Simulation summary

[r2SCAN meta-GGA] Rh6Zn5Sb (Immm) (remark: metallic, and in good metals electrons carry most of the heat): bulk/shear modulus ratio = 2.28, longitudinal speed of sound = 5.37 km s⁻¹, v_t = 2.83 km s⁻¹, average acoustic velocity = 3.16 km s⁻¹, Debye temperature θ_D = 392 K, minimal lattice thermal conductivity (k_min) = 1.1 W/(m·K)
[r2SCAN meta-GGA] PdAuZn2 (P4/mmm) (remark: metallic, and in good metals electrons carry most of the heat): bulk/shear modulus ratio = 6.45, longitudinal speed of sound = 3.81 km s⁻¹, v_t = 1.37 km s⁻¹, average acoustic velocity = 1.55 km s⁻¹, Debye temperature θ_D = 188 K, minimal lattice thermal conductivity (k_min) = 0.60 W/(m·K)
[r2SCAN meta-GGA] SrPd4As2 (P42/mnm) (remark: metallic, and in good metals electrons carry most of the heat): bulk/shear modulus ratio = 2.81, longitudinal speed of sound = 4.49 km s⁻¹, v_t = 2.21 km s⁻¹, average acoustic velocity = 2.48 km s⁻¹, Debye temperature θ_D = 282 K, minimal lattice thermal conductivity (k_min) = 0.72 W/(m·K)
[r2SCAN meta-GGA] Zr2MnFe3 (P63/mmc) (remark: metallic, and in good metals electrons carry most of the heat): bulk/shear modulus ratio = 1.63, longitudinal speed of sound = 5.63 km s⁻¹, v_t = 3.27 km s⁻¹, average acoustic velocity = 3.63 km s⁻¹, Debye temperature θ_D = 436 K, minimal lattice thermal conductivity (k_min) = 1.1 W/(m·K)
[r2SCAN meta-GGA] Sr3Ag4Ge2 (C2/m) (remark: metallic, and in good metals electrons carry most of the heat): bulk/shear modulus ratio = 2.34, longitudinal speed of sound = 3.54 km s⁻¹, v_t = 1.85 km s⁻¹, average acoustic velocity = 2.07 km s⁻¹, Debye temperature θ_D = 207 K, minimal lattice thermal conductivity (k_min) = 0.46 W/(m·K)
[r²SCAN+U] tapiolite-(Mn) (manganese tantalate): bulk/shear modulus ratio = 2.21, longitudinal speed of sound = 6.27 km s⁻¹, v_t = 3.33 km s⁻¹, average acoustic velocity = 3.72 km s⁻¹, Debye temperature θ_D = 487 K, minimal lattice thermal conductivity (k_min) = 1.4 W/(m·K)
[r2SCAN meta-GGA] Ti3SbN (Cmcm) (remark: metallic, and in good metals electrons carry most of the heat): bulk/shear modulus ratio = 2.44, longitudinal speed of sound = 6.13 km s⁻¹, v_t = 3.16 km s⁻¹, average acoustic velocity = 3.54 km s⁻¹, Debye temperature θ_D = 429 K, minimal lattice thermal conductivity (k_min) = 1.1 W/(m·K)
[r2SCAN meta-GGA] Zr2GaAl2 (Fdd2) (remark: metallic, and in good metals electrons carry most of the heat): bulk/shear modulus ratio = 1.50, longitudinal speed of sound = 6.30 km s⁻¹, v_t = 3.75 km s⁻¹, average acoustic velocity = 4.15 km s⁻¹, Debye temperature θ_D = 468 K, minimal lattice thermal conductivity (k_min) = 1.1 W/(m·K)
[r²SCAN+U] Ba2CoIr3O12 (C2/m) (remark: metallic, and in good metals electrons carry most of the heat): bulk/shear modulus ratio = 1.75, longitudinal speed of sound = 5.12 km s⁻¹, v_t = 2.92 km s⁻¹, average acoustic velocity = 3.24 km s⁻¹, Debye temperature θ_D = 406 K, minimal lattice thermal conductivity (k_min) = 1.1 W/(m·K)
[r2SCAN meta-GGA] Ta3Mo2Pt (P4/mmm) (remark: metallic, and in good metals electrons carry most of the heat): bulk/shear modulus ratio = 2.98, longitudinal speed of sound = 4.79 km s⁻¹, v_t = 2.31 km s⁻¹, average acoustic velocity = 2.59 km s⁻¹, Debye temperature θ_D = 302 K, minimal lattice thermal conductivity (k_min) = 0.80 W/(m·K)
[r2SCAN meta-GGA] Ba2Zn3Al4Sn (P-4m2) (remark: metallic, and in good metals electrons carry most of the heat): bulk/shear modulus ratio = 1.67, longitudinal speed of sound = 4.35 km s⁻¹, v_t = 2.51 km s⁻¹, average acoustic velocity = 2.79 km s⁻¹, Debye temperature θ_D = 290 K, minimal lattice thermal conductivity (k_min) = 0.64 W/(m·K)
[r2SCAN meta-GGA] LaRuRhAs2 (I-4m2) (remark: metallic, and in good metals electrons carry most of the heat): bulk/shear modulus ratio = 2.70, longitudinal speed of sound = 4.44 km s⁻¹, v_t = 2.21 km s⁻¹, average acoustic velocity = 2.48 km s⁻¹, Debye temperature θ_D = 275 K, minimal lattice thermal conductivity (k_min) = 0.68 W/(m·K)
[r2SCAN meta-GGA] TiTa2Pt (P42/mmc) (remark: metallic, and in good metals electrons carry most of the heat): bulk/shear modulus ratio = 1.88, longitudinal speed of sound = 5.02 km s⁻¹, v_t = 2.80 km s⁻¹, average acoustic velocity = 3.12 km s⁻¹, Debye temperature θ_D = 363 K, minimal lattice thermal conductivity (k_min) = 0.90 W/(m·K)
[r2SCAN meta-GGA] Zr3RhPt2In2Al (Amm2) (remark: metallic, and in good metals electrons carry most of the heat): bulk/shear modulus ratio = 2.41, longitudinal speed of sound = 4.78 km s⁻¹, v_t = 2.47 km s⁻¹, average acoustic velocity = 2.77 km s⁻¹, Debye temperature θ_D = 310 K, minimal lattice thermal conductivity (k_min) = 0.77 W/(m·K)
[r²SCAN+rVV10] InSbTe3 (P21/m): bulk/shear modulus ratio = 1.98, longitudinal speed of sound = 2.81 km s⁻¹, v_t = 1.55 km s⁻¹, average acoustic velocity = 1.72 km s⁻¹, Debye temperature θ_D = 161 K, minimal lattice thermal conductivity (k_min) = 0.32 W/(m·K)
[r2SCAN meta-GGA] SrGeTeO6 (P312): bulk/shear modulus ratio = 1.99, longitudinal speed of sound = 5.97 km s⁻¹, v_t = 3.27 km s⁻¹, average acoustic velocity = 3.65 km s⁻¹, Debye temperature θ_D = 456 K, minimal lattice thermal conductivity (k_min) = 1.2 W/(m·K)